Simulation summary

With LDA, we obtain for trigonal lithium hexafluorohafnate (P-31m) a mean electronic dielectric constant ε∞ of 2.328, a long-wavelength refractive index n∞ averaged over polarisation directions of 1.526 and a birefringence (ne − no) of 0.009.

Calculations on trigonal Cd3 S2 Te2 Zn1 (P3m1) with AK13 yield a mean electronic dielectric constant ε∞ of 5.604 and a long-wavelength refractive index n∞ averaged over polarisation directions of 2.367.

With GGA-PBEsol, we obtain for trigonal I1 Ni1 O6 Rb1 (P312) (remark: doubtful) a mean electronic dielectric constant ε∞ of 5.027 and a long-wavelength refractive index n∞ averaged over polarisation directions of 2.242.

With N12, we obtain for hexagonal Au1 Rh1 S2 (P63/mmc) (remark: doubtful) a mean electronic dielectric constant ε∞ of 13.22 and a long-wavelength refractive index n∞ averaged over polarisation directions of 3.636.

Calculations on monoclinic Mg2 O7 Ta2 (C2/m) with AK13 yield a mean electronic dielectric constant ε∞ of 3.126 and a long-wavelength refractive index n∞ averaged over polarisation directions of 1.768.

With GGA-PBEsol, we obtain for tetragonal Cd4 Mg1 S1 Te4 (I-4m2) (remark: doubtful) a mean electronic dielectric constant ε∞ of 7.828 and a long-wavelength refractive index n∞ averaged over polarisation directions of 2.798.

With GGA-PBEsol, we obtain for trigonal Cd1 Hg1 Mg2 Se4 (P3m1) (remark: doubtful) a mean electronic dielectric constant ε∞ of 7.671 and a long-wavelength refractive index n∞ averaged over polarisation directions of 2.770.

With GGA-PBEsol, we obtain for Mg2HgS2Te (Cm) (remark: doubtful) a mean electronic dielectric constant ε∞ of 6.283 and a long-wavelength refractive index n∞ averaged over polarisation directions of 2.507.

With r²SCAN, we obtain for monoclinic Au5 K7 O16 Sb4 (P2) a mean electronic dielectric constant ε∞ of 4.131 and a long-wavelength refractive index n∞ averaged over polarisation directions of 2.033.

Calculations on Ag2ClI (P3m1) (+1.5% uniaxial strain along [11-20], other dimensions held) with GGA-PBEsol (remark: doubtful) yield a mean electronic dielectric constant ε∞ of 4.918 and a long-wavelength refractive index n∞ averaged over polarisation directions of 2.218.

Calculations on GaAl4N2As3 (I-4m2) with GGA-PBEsol (remark: doubtful) yield a mean electronic dielectric constant ε∞ of 10.00 and a long-wavelength refractive index n∞ averaged over polarisation directions of 3.163.

With GGA-PBEsol, we obtain for BaAu2SiSe4 (I222) (remark: doubtful) a mean electronic dielectric constant ε∞ of 8.334 and a long-wavelength refractive index n∞ averaged over polarisation directions of 2.887.

Calculations on orthorhombic zinc metasilicate (Ibam) (ε_[001] = +2%, uniaxial) with GGA-PBEsol yield a mean electronic dielectric constant ε∞ of 2.750, a long-wavelength refractive index n∞ averaged over polarisation directions of 1.658 and a lowest zone-center optical phonon frequency (negative if imaginary) of 11.44 cm⁻¹. When unstrained ZnSiO3 (amorphous) is measured, the refractive index is 1.65 (at 589 nm).

With GGA-PBEsol, we obtain for orthorhombic Br1 Cu3 I2 (Imm2) (remark: doubtful) a mean electronic dielectric constant ε∞ of 6.669 and a long-wavelength refractive index n∞ averaged over polarisation directions of 2.582.

With LDA, we obtain for rhombohedral perovskite potassium niobate ((10-10) plane strained biaxially by -1%) a mean electronic dielectric constant ε∞ of 5.600 and a long-wavelength refractive index n∞ averaged over polarisation directions of 2.366. Measurements on unstrained KNbO3 (Amm2) find an electronic permittivity of 4.69 and a refractive index of 2.3.

Calculations on trigonal Al2 Ca2 S5 (P-3m1) with HLE16 yield a mean electronic dielectric constant ε∞ of 3.992, a long-wavelength refractive index n∞ averaged over polarisation directions of 1.998 and a birefringence (ne − no) of -0.074.

Calculations on monoclinic Hf1 K2 Li2 Se4 (C2/m) with GGA-PBEsol (remark: doubtful) yield a mean electronic dielectric constant ε∞ of 6.256 and a long-wavelength refractive index n∞ averaged over polarisation directions of 2.501.

With GGA-PBEsol, we obtain for tetragonal As1 Cd1 O1 Y1 (P4/nmm) (remark: doubtful) a mean electronic dielectric constant ε∞ of 11.89 and a long-wavelength refractive index n∞ averaged over polarisation directions of 3.449.

With EV93, we obtain for orthorhombic Cd1 Cs1 Mg3 Sb3 (Pmm2) (remark: doubtful) a mean electronic dielectric constant ε∞ of 8.983 and a long-wavelength refractive index n∞ averaged over polarisation directions of 2.997.

With GGA-PBEsol, we obtain for rhombohedral In1 P1 Si1 (R3m) (remark: doubtful) a mean electronic dielectric constant ε∞ of 12.05 and a long-wavelength refractive index n∞ averaged over polarisation directions of 3.472.

Calculations on Zn2Cd3SSe4 (Imm2) with GGA-PBEsol (remark: doubtful) yield a mean electronic dielectric constant ε∞ of 7.639 and a long-wavelength refractive index n∞ averaged over polarisation directions of 2.764.

Calculations on orthorhombic Au1 Cs1 Te1 (Cmcm) with GGA-PBEsol yield a mean electronic dielectric constant ε∞ of 5.074 and a long-wavelength refractive index n∞ averaged over polarisation directions of 2.252.

With GGA-PBEsol, we obtain for rhombohedral B1 F2 K1 O3 Zn2 (R32) a mean electronic dielectric constant ε∞ of 2.335, a long-wavelength refractive index n∞ averaged over polarisation directions of 1.528, a birefringence (ne − no) of -0.111 and a lowest zone-center optical phonon frequency (negative if imaginary) of 19.57 cm⁻¹.

Calculations on rhombohedral Ag1 Al4 Au3 O8 (R-3m) with GGA-PBEsol (remark: doubtful) yield a mean electronic dielectric constant ε∞ of 7.963 and a long-wavelength refractive index n∞ averaged over polarisation directions of 2.822.